An O atom (bonded to 1 In and 3 Zn; 3.78 Å from the defect) at an O vacancy (charge +2; the missing O was bonded to 1 In, 1 Ga and 2 Zn; nearest metals Zn at 2.1 Å, Zn at 2.3 Å, Ga at 2.3 Å, In at 2.6 Å and Ga at 2.9 Å) in a-InGaZnO (In:Ga:Zn = 1:1:4) was studied in LAK on r2SCAN geometries (remark: such values missed their lab check; a learned potential made the glass), where its ¹⁷O quadrupolar coupling constant C_Q equals 3.37 MHz.